Simulation summary

reactant complex of the gas-phase protolysis Pt(CH3)2(cod) + CH3CH2OH → Pt(CH3CH2O)(CH3)(cod) + CH4, singlet; cod: 1,5-cyclooctadiene; ωB97X-D3(BJ); Pt-C internuclear distance for the bond broken in going from reactants to products: 2.06 angstrom; Mayer bond order of the Pt–C bond broken in the reaction: 0.97; H-O internuclear distance for the bond broken in going from reactants to products: 0.97 angstrom; Mayer bond order of the H–O bond broken in the reaction: 0.85; d(Pt–O) for the bond formed by the reaction: 3.36 angstrom; Mayer bond order (MBO) of the Pt–O bond created during the reaction: 0.07
amorphous InGaO_x (In/Ga = 1/5), 14 O atoms (those within 4 Å of the defect) at an O vacancy holding one H (charge -1; as H on metal; the missing O was bonded to 1 In and 2 Ga; nearest metals Ga at 1.6 Å, Ga at 2.0 Å, In at 2.2 Å, Ga at 3.3 Å and Ga at 3.3 Å); r2SCAN (remark: not checked against measurements; a learned potential made the glass; metals trap two of the electrons, and in HSE06 such forms are almost never as stable as charge +1; without the cell's charged background, about 0.2 eV higher per unit of positive charge); average O 1s XPS binding-energy shift (initial-state approximation, referenced to the same atoms without the defect): -0.13 eV
diamond cubic silicon [Fd-3m, no. 227], C–Bi defect pair (C_{Si}–Bi_{Si}), in its lowest form at each charge; r2SCAN; P_min (q = 0), lowest principal value of the elastic dipole tensor Pij (P > 0 for expansion): -7.4 eV; P2 (q = 0), elastic dipole tensor eigenvalue with P1 ≤ P2 ≤ P3 (positive for expansion): -7.4 eV; largest eigenvalue of the defect force-dipole tensor at charge 0 (positive when the defect expands the lattice): 4.0 eV
bare bixbyite In2O3(111), Cl atom (bonded to 2 In of the surface) of reacted SiH2Cl2 (split into ClH2Si (on O) and Cl (on In)), coverage 0.56 per nm²; HSE06 ΔSCF on r2SCAN+rVV10 geometries (remark: not checked against measurements; other products may be lower); Cl 2p3/2 XPS chemical shift referenced to the Cl atom bonded to Si in the free SiH2Cl2 molecule: -3.10 eV
the aqueous cleavage of the W-O bond of WO2(OH)-OWO2OH (a cluster model of WO3) by HF, 3 further explicit waters, etchant at 1 mol/L, a path on which the metal first binds the new group; ωB97M-V/SMD//B3LYP-D4 (remark: this method missed its lab check; the metal has fewer neighbors than in many solids, so may react far more easily than its film; the metal may hold too few waters; ωB97M-V's barriers on metals are below measured ones; forms with a further bridge, which can be much lower, were left out); largest free energy barrier at 25 °C measured from the reactants or any preceding minimum: 56.7 kJ/mol; log10 k (Eyring, per bond, k in s⁻¹, 25 °C, 1 M etchant): 2.9
amorphous organosilicate dielectric (SiCOH) containing one -CH3 group per silicon atom (simulated as Si22C22O33H66), reaction Si-CH3 + CH3OH → Si-OCH3 + CH4 of one molecule with one Si-CH3 bond, at one 1.84 Å bond picked as typical, with the attacked Si bonded to 3 O and 1 C, and the leaving C to 3 H and 1 Si at angles of 110°, 111° and 113° to the bond, at the transition state; r2SCAN+rVV10 (remark: the glass is a bond-switching model); net Bader charge of the silicon atom under attack: 3.18 e; QTAIM charge of the leaving C atom: -0.57 e; atoms-in-molecules (AIM) net charge of the molecule's oxygen: -1.30 e; net Bader charge on the transferring H: 0.52 e
Mo (molybdenum) [Im-3m, no. 229], random distribution of Ge on the Mo sublattice, 12.0 per 100 lattice sites, atoms at rest, averaged over directions; PBEsol + Kubo-Greenwood; residual electrical resistivity: 90.2 uOhm cm; residual electrical resistivity normalized by defect concentration: 7.5 μΩ cm per % of sites
gas-phase dissociative ionization of SbCl3(py) forming the SbCl2(py)⁺ fragment ion and neutral atomic Cl plus 2 e⁻, py: pyridine; ωB97M-V//ωB97X-D3(BJ) (remark: not checked against measurements); thermochemical threshold Eth(0 K): 9.41 eV